Compound & Symmetry & Functional & Mean density of states in a window of roughly ±0.2 eV centred on E_F [states/eV per atom] & Spin polarisation in the vicinity of the Fermi level [%] & max. atomic spin moment m_s [μ_B] \\
\hline
FeNbSe4 & P2/m, No. 10 & rev-vdW-DF2 & 0.529 & -47.27 & 0.843 \\